Calculated properties

Crystal; Symmetry; Case; Theory; Remark; Result
LiMgP; R3̄m; -; DFT-r2SCAN; -; computed Eg^dir 2.477 eV
Na₃S₂SbSe₂; Fmm2; -; r2SCAN+D3(BJ)-ATM; -; atomic volume 24 Å³/atom
cubic CaO₃Si perovskite; -; +3% biaxial strain in the (110) plane; B1WC; without LO-TO splitting; highest phonon wavenumber at q = 0 (without LO–TO splitting) 733 cm⁻¹
GeLa₃Zn₂; P4/mmm; -; optB88-vdW; -; computed VBM–CBM gap 0.0 eV
LiGaSSe; R3m; -; vdW-DF-cx; -; computed VBM–CBM gap 0.0 eV
Al₂CuRh; P6₃mc; -; DFT-r2SCAN; -; bulk resistivity at room temperature 11 μΩ·cm
ordered Zr₀.₅Ti₀.₅TaSi; P4mm; -; WC; doubtful: it includes the strain energy of another functional's geometry; formation energy per atom -0.6 eV/atom
D022 Ni₃W; -; -; DFT-PBEsol; -; lowest zone-center optical phonon frequency (negative if imaginary) 184.0 cm⁻¹